Crystal, Space group, Case, Theory, Strain energy E_s [meV/atom], Mean biaxial stress (tension positive) [GPa]
PbSn2SSe2, "P-3m1, No. 164", under biaxial strain of -1.2% in the (11-20) plane, PET-OMat-S (machine-learned potential), 2.082, -1.031